Simulation summary

compound; symmetry; case; functional; remark; result
anatase TiO2; I41/amd; Cu on Ti's site, net spin 2 μB at charge -1 and 1 μB at charge -2; DD-r2SCAN; such values missed their lab check; "vertical emission energy for radiative electron capture at charge state -1 1.06 eV; Franck-Condon photoionization energy for electron release from charge -2 3.10 eV"
monoclinic HfO₂; P2₁/c, monoclinic; Ti substituting for Hf complexed with a N interstitial (Ti_Hf–Nᵢ), overall spin moment 0 μB when the defect charge is -1, 1 μB when it is -2, metastable arrangement when it is -2; DFT-HSE06; "one charge is never the lowest (negative U); such energies were too low in their lab check"; "vertical emission energy for radiative electron capture at charge state -1 0.49 eV; Franck-Condon photoionization energy for electron release from charge -2 2.61 eV"
diamond cubic Si; Fd-3m; B on Si's site next to interstitial Si, net spin 1 μB at charge 0 and 0 μB at charge -1; DFT-HSE06; "one charge is never the lowest (negative U); such energies were too low in their lab check"; "vertical emission energy for radiative electron capture at charge state 0 0.11 eV; Franck-Condon photoionization energy for electron release from charge -1 0.60 eV; vertical emission energy for radiative capture of a hole by the defect in charge state -1 0.54 eV; vertical optical ionization energy, hole to the valence band, initial charge state 0 1.03 eV"
zincblende GaAs; -; Mo interstitial (Moᵢ), spin magnetic moments of 2 and 1 μB in charge states +2 and +1, respectively; HISS; such values missed their lab check; "vertical emission energy for radiative electron capture at charge state +2 1.00 eV; Franck-Condon photoionization energy for electron release from charge +1 1.34 eV; vertical emission energy for radiative capture of a hole by the defect in charge state +1 0.37 eV; vertical optical ionization energy, hole to the valence band, initial charge state +2 0.72 eV"
HfZrO4; Pc; vacancy of O next to a vacancy of O, on the O site with 2 Hf + 2 Zr neighbours at a mean 2.19 Å and the O site with 2 Hf + 2 Zr neighbours at a mean 2.19 Å, net spin 0 μB at charge 0 and 1 μB at charge -1, in a metastable form at charge 0; DFT-HSE06; "one charge is never the lowest (negative U); the host also self-traps holes; such energies were too low in their lab check"; vertical emission energy for radiative capture of a hole by the defect in charge state -1 4.25 eV
zincblende GaP; -; Li substituting for Ga (LiGa), spin magnetic moments of 1 and 0 μB in charge states -1 and -2, respectively; DD-r2SCAN; such values missed their lab check; "vertical emission energy for radiative electron capture at charge state -1 1.67 eV; vertical optical ionization energy, hole to the valence band, initial charge state -1 0.68 eV"
monoclinic ZrO₂; P2₁/c, monoclinic; N interstitial (Nᵢ), spin magnetic moments of 0 and 1 μB in charge states +3 and +2, respectively; HISS; "the host also self-traps holes; such values missed their lab check"; "vertical emission energy for radiative capture of a hole by the defect in charge state +2 0.10 eV; vertical optical ionization energy, hole to the valence band, initial charge state +3 3.04 eV"
β-Ga₂O₃; -; Ti substituting for Ga complexed with an O vacancy defect (TiGa–VO), 6 O around the Ga site (mean 2.00 Å) and 4 Ga around the O site (mean 2.01 Å), M = 0 μ_B for charge +3, 1 μ_B for charge +2; DFT-HSE06; "one charge is never the lowest (negative U); the pair isn't bound at some charges; such energies were too low in their lab check"; "vertical emission energy for radiative electron capture at charge state +3 0.24 eV; Franck-Condon photoionization energy for electron release from charge +2 2.41 eV"
MgO; Fm-3m; Nb on Mg's site, net spin 2 μB at charge +1 and 3 μB at charge 0; DD-r2SCAN; such values missed their lab check; "vertical emission energy for radiative electron capture at charge state +1 1.62 eV; Franck-Condon photoionization energy for electron release from charge 0 4.24 eV; vertical emission energy for radiative capture of a hole by the defect in charge state 0 4.38 eV; vertical optical ionization energy, hole to the valence band, initial charge state +1 7.00 eV"
sapphire (Al₂O₃); -; Hf substituting for Al complexed with a H interstitial (Hf_Al–Hᵢ), overall spin moment 0 μB when the defect charge is +2, 1 μB when it is +1, metastable arrangement when it is +2; DFT-r2SCAN; "one charge is never the lowest (negative U); the pair isn't bound at some charges; such energies were too low in their lab check"; "vertical emission energy for radiative electron capture at charge state +2 0.76 eV; vertical optical ionization energy, hole to the valence band, initial charge state +2 6.39 eV"
hexagonal La₂O₃; P-3m1, trigonal; Ni substituting for La (NiLa), overall spin moment 2 μB when the defect charge is -1, 1 μB when it is -2, metastable arrangement when it is -1; DFT-HSE06; "it has rearranged away from the named sites; the host also self-traps holes; such energies were too low in their lab check"; "vertical emission energy for radiative capture of a hole by the defect in charge state -2 2.09 eV; vertical optical ionization energy, hole to the valence band, initial charge state -1 4.46 eV"
cubic BN; -; B vacancy defect (VB), overall spin moment 2 μB when the defect charge is +1, 3 μB when it is 0, metastable arrangement when it is +1; DFT-HSE06; "may be a broken-symmetry spin state; such energies were too low in their lab check"; "vertical emission energy for radiative electron capture at charge state +1 5.25 eV; vertical optical ionization energy, hole to the valence band, initial charge state +1 0.54 eV"